First-principles data

## monoclinic HfO2, Au on the Hf site, in its lowest form at each charge
HSE06 results
remark: not checked against measurements
CTL (+1/-1) referenced to the valence band edge, cell volume changed hydrostatically by -1.5%: 1.429 eV
CTL (+1/-1) referenced to the valence band edge, cell volume changed hydrostatically by +1.5%: 1.344 eV
(+1/-1) charge transition level above the VBM at -2% biaxial strain in the (001) plane: 1.709 eV
(+1/-1) charge transition level above the VBM at +2% biaxial strain in the (001) plane: 1.164 eV
CTL (+1/-1) referenced to the valence band edge at -1% strain, uniaxial loading along [100]: 1.410 eV
CTL (+1/-1) referenced to the valence band edge at +1% strain, uniaxial loading along [100]: 1.357 eV

## AlPd (P213), (201) surface plane, outer planes as cut: Pd/Al/Al/Al at depths of 0.0/0.2/0.5/0.9 Å
RPBE//rev-vdW-DF2 results
remark: not checked against measurements
workfunction: 3.98 eV

## ML HfSe2 atop polar ML CuInP2Se6, √3×√3 on 1×1 cells, rotated by 30°, the polar layer strained to fit, the polar layer's dipole towards HfSe2, which lies on its side with the Cu
rev-vdW-DF2 with spin-orbit coupling results
remark: not checked against measurements
valence band discontinuity (E_v of HfSe2 minus E_v of the polar layer): 0.171 eV
valence band edge E_v of HfSe2 referenced to the vacuum level beneath the polar layer: -5.703 eV
E_CBM(HfSe2) − E_CBM(polar layer): -0.437 eV
vacuum-aligned CBM of HfSe2 (vacuum reference below the polar layer): -5.390 eV

## indium substituting for gallium at the 180-degree domain wall on (21-30) in wurtzite GaN, an IDB* with a kink every 2½ cells, whose step moves those kinks, charge 0, one defect per 87 Å² of wall
HSE06 on r2SCAN+rVV10 geometries results
remark: not checked against measurements
E_b (wall step through the defect, easier direction): 1.088 eV
E_a for the wall step through the defect, harder direction: 1.094 eV
overall energy barrier for the domain wall to pass the defect, easier direction: 1.286 eV
ΔE_barrier for the DW to pass the defect, overall, harder direction: 1.295 eV
E_b of the pristine domain wall (same wall area): 1.137 eV

## α-cristobalite SiO2(101) surface with 4.9 single silanol groups per nm², ordered monolayer of the aminosilane C16H37NSi (O-H* + R-SiMe2(NMe2) → O-SiMe2R* + HNMe2, R = dodecyl), 2.45 molecules per nm², 2 per cell
rev-vdW-DF2 results
remark: not checked against measurements
energy of reaction per attached molecule starting from the unfunctionalised substrate and the gas (negative if downhill): -1.53 eV
reaction energy per unit area relative to the uncoated surface and gas-phase molecules (negative = favorable): -3.8 eV/nm²

## H2(a) → 2 H(a) step on an Al3Ti(110) slab with Al termination
rev-vdW-DF2 results
remark: this method missed its lab check; DFT didn't follow the whole path
forward activation barrier from the adsorbed reactant: 0.45 eV
transition-state energy relative to the gas-phase reactant: 0.40 eV

## SiH2OH(a) → SiHOH(a) + H(a) on the Si-terminated (112) face of the tetragonal polymorph of MoSi2
r2SCAN+rVV10//rev-vdW-DF2 results
remark: the same calculation in rev-vdW-DF2 missed its lab check; the barrier may be too low, as DFT didn't follow the whole path
forward activation barrier from the adsorbed reactant: 0.74 eV

## amorphous form of InGaZnO4, In atom (neighbours O at 2.10, 2.10, 2.12, 2.22 and 2.33 Å; nearest metal Zn at 2.95 Å; 2.51 Å from the defect) at an O vacancy (charge +1; the missing O was bonded to 1 In and 3 Ga; nearest metals Ga at 2.0 Å, Ga at 2.3 Å, Ga at 2.4 Å, In at 2.5 Å and Ga at 3.7 Å)
r2SCAN results
remark: not checked against measurements; a learned potential made the glass; it may ionize in a larger cell; this method's Ga and In couplings were 30 to 70% too small in two measured radicals; the isotropic part lacks core polarization; this form is never the stable one in HSE06
¹¹⁵In hyperfine tensor average (A_xx + A_yy + A_zz)/3: 120 MHz
A_min(¹¹⁵In) (hyperfine principal value of smallest magnitude): 117 MHz
A_mid(¹¹⁵In) (hyperfine principal value of intermediate magnitude): 117 MHz
¹¹⁵In hyperfine coupling tensor principal component (largest in magnitude): 126 MHz

## gas-phase dissociative electron attachment e⁻ + AlMe3(PH3) → AlMe3⁻ + PH3
PBE0-D3(BJ)//ωB97X-D3(BJ) results
remark: not checked against measurements
thermochemical onset at 0 K: 0.47 eV

## zincblende GaAs (F-43m), complex formed by a Ga monovacancy and O on the As site, charge -1, spin 1/2, about Cs symmetry, nucleus: Ga with 4 As at 2.43 to 2.48 Å, 2.43 Å from the atom with the most spin, mean of 2 alike
PBEsol on HSE06 geometries results
remark: rough, as it's sensitive to the k-mesh; the isotropic part lacks core polarization
isotropic hyperfine parameter a(⁶⁹Ga): -9.10 MHz
Ga-69 dipolar hyperfine constant A_dip (A∥ = A_iso + 2A_dip): 1.86 MHz

## isolated neutral Na–Ni diatomic system, lowest electronic state found, head-on collision, by centre-of-mass energy
scalar-relativistic PBE0 results
remark: not checked against measurements
turning-point distance for a collision energy of 1 eV: 1.755 Å
turning-point distance for a collision energy of 3 eV: 1.580 Å
turning-point distance for a collision energy of 10 eV: 1.319 Å
turning-point distance for a collision energy of 30 eV: 1.090 Å
turning-point distance for a collision energy of 100 eV: 0.850 Å
turning-point distance for a collision energy of 300 eV: 0.624 Å

## monoclinic ZrO2 (P21/c), Hg on Zr's site, net spin 0 μB at charge +2 and 1 μB at charge +1
HISS + one-dimensional multiphonon theory with HSE06 coupling results
remark: the host also self-traps holes; such values missed their lab check badly, and real capture can be far faster
direct non-radiative multiphonon capture cross-section for holes at room temperature, defect initially in charge state +1: 1.1e-17 cm²